formula; case; method; remark; result
Si_Hf with added H near the a-HfO₂/a-InGaZnO₄ interface; 2.6 angstroms inside the HfO₂ (amorphous) from interface 1; HSE06 hybrid DFT; "one site in one model; includes a wider rearrangement of the stack; not checked against measurements"; reaction energy for defect passivation using H₂ molecules as source or sink of atoms, Fermi level at the middle of the amorphous InGaZnO₄ band gap (exothermic negative) -1.90 eV
Si(001)/SiO₂ interface; Si dangling bond (backed by three Si, a centre of the Pb family) with added H near the interface, 1.0 Å on the silicon side of interface no. 1; HISS; "one site in one model; a lower structure may be missing; the same calculation in HSE06 missed its lab check"; passivation reaction energy ΔEr (products minus reactants, H₂ molecules as the atom reservoir, EF at mid-gap of Si) -1.28 eV